First-principles data

* decomposition of surface-bound MoO2Br2 to surface-bound MoO2Br and Br on Mo(110) with 10.7 coadsorbed CO per nm², A = 1.12 nm²: harmonic transition-state theory on RPBE//rev-vdW-DF2 (remark: it may split as it lands; the saddle has no imaginary mode on a rigid slab; may be too fast, as any rise to the separated fragments isn't counted; the reactant is unbound in this method, so this means little) log₁₀ of the forward rate constant kf (s⁻¹) at 200 °C 4.2, log₁₀ of the forward rate constant kf (s⁻¹) at 300 °C 5.5, log₁₀ of the forward rate constant kf (s⁻¹) at 400 °C 6.4
* step Ir(CH2CHCH2)3* + O* → Ir(CH2CHCH2)2(CH2CHCH)* + OH* on Ir(111) with a preadsorbed O coverage of 7.4 nm⁻², A = 1.61 nm²: harmonic transition-state theory on rev-vdW-DF2 (remark: this method missed its lab check on clean surfaces' barriers; the barrier may be far too high, as the path may not begin at the reactant's lowest pose; may be too fast, as any rise to the separated fragments isn't counted) log10 of the forward rate constant in site⁻¹ s⁻¹ at 200 °C and unit coverages -0.2, log10 of the forward rate constant in site⁻¹ s⁻¹ at 300 °C and unit coverages 2.1, log10 of the forward rate constant in site⁻¹ s⁻¹ at 400 °C and unit coverages 3.7